DFT results

single Ni adatom at a triangular-microfacet step edge (B step) on the (0001) face of Ru by transition-state theory on r²SCAN+rVV10 with PBEsol's prefactor (remark: this method missed its lab check on barriers; the program warned about an electronic state; the slab's magnetism may be an artefact; the prefactor is assumed, and may be tenfold off) → push-out rate per path for descending the step at 25 °C 0.059 s⁻¹, push-out rate per path for descending the step at 100 °C 34 s⁻¹, push-out rate per path for descending the step at 250 °C 49000 s⁻¹, push-out rate per path for descending the step at 400 °C 2.7e+06 s⁻¹
single Co adatom at a densely packed step edge of Ir(100) by transition-state theory on PBEsol with r²SCAN+rVV10's prefactor (remark: the same calculation in r2SCAN+rVV10 missed its lab check on barriers; the prefactor is assumed, and may be tenfold off) → push-out rate per path for descending the step at 25 °C 8.5e-15 s⁻¹, push-out rate per path for descending the step at 100 °C 2e-09 s⁻¹, push-out rate per path for descending the step at 250 °C 0.0028 s⁻¹, push-out rate per path for descending the step at 400 °C 7.1 s⁻¹
single Cu adatom at a triangular-microfacet step edge (B step) on the (0001) face of Mg by transition-state theory on RPBE with r²SCAN+rVV10's prefactor (remark: the same calculation in r2SCAN+rVV10 missed its lab check on barriers; the adatom is metastable, as it's lower once it enters or rearranges the surface; the prefactor is assumed, and may be tenfold off; only a scale, as the barrier is under 3 kT) → push-out rate per path for descending the step at 25 °C 9.6e+11 s⁻¹, push-out rate per path for descending the step at 100 °C 1.1e+12 s⁻¹, push-out rate per path for descending the step at 250 °C 1.3e+12 s⁻¹, push-out rate per path for descending the step at 400 °C 1.5e+12 s⁻¹
single Zn adatom at a triangular-microfacet step edge (B step) on the (111) face of Ag by transition-state theory on RPBE with r²SCAN+rVV10's prefactor (remark: the same calculation in r2SCAN+rVV10 missed its lab check on barriers; the prefactor is assumed, and may be tenfold off; only a scale, as the barrier is under 3 kT) → push-out rate per path for descending the step at 250 °C 1.5e+11 s⁻¹, push-out rate per path for descending the step at 400 °C 2.6e+11 s⁻¹
single Ni adatom at a triangular-microfacet step edge (B step) on the (111) face of Al by transition-state theory on r²SCAN+rVV10 (remark: this method missed its lab check on barriers; the adatom is metastable, as it's lower once it enters or rearranges the surface; the prefactor is assumed, and may be tenfold off; only a scale, as the barrier is under 3 kT) → push-out rate per path for descending the step at 25 °C 1.7e+12 s⁻¹, push-out rate per path for descending the step at 100 °C 2e+12 s⁻¹, push-out rate per path for descending the step at 250 °C 2.3e+12 s⁻¹, push-out rate per path for descending the step at 400 °C 2.5e+12 s⁻¹
single aluminum adatom at an A-type step, with its square microfacet, on Re(0001) by transition-state theory on PBEsol with r²SCAN+rVV10's prefactor (remark: the same calculation in r2SCAN+rVV10 missed its lab check on barriers; the prefactor is assumed, and may be tenfold off) → push-out rate per path for descending the step at 25 °C 650 s⁻¹, push-out rate per path for descending the step at 100 °C 58000 s⁻¹, push-out rate per path for descending the step at 250 °C 9.7e+06 s⁻¹, push-out rate per path for descending the step at 400 °C 1.7e+08 s⁻¹
single Nb adatom at a triangular-microfacet step edge (B step) on the (111) face of Rh by transition-state theory on RPBE with PBEsol's prefactor (remark: the same calculation in r2SCAN+rVV10 missed its lab check on barriers; the adatom is metastable, as it's lower once it enters or rearranges the surface; the prefactor is assumed, and may be tenfold off; only a scale, as the barrier is under 3 kT) → push-out rate per path for descending the step at 25 °C 9.9e+11 s⁻¹, push-out rate per path for descending the step at 100 °C 1.2e+12 s⁻¹, push-out rate per path for descending the step at 250 °C 1.5e+12 s⁻¹, push-out rate per path for descending the step at 400 °C 1.8e+12 s⁻¹
single Ti adatom at a triangular-microfacet step edge (B step) on the (111) face of Cu by transition-state theory on r²SCAN+rVV10 (remark: this method missed its lab check on barriers; the prefactor is assumed, and may be tenfold off) → push-out rate per path for descending the step at 25 °C 4.8e+08 s⁻¹, push-out rate per path for descending the step at 100 °C 2.5e+09 s⁻¹, push-out rate per path for descending the step at 250 °C 1.7e+10 s⁻¹, push-out rate per path for descending the step at 400 °C 4.7e+10 s⁻¹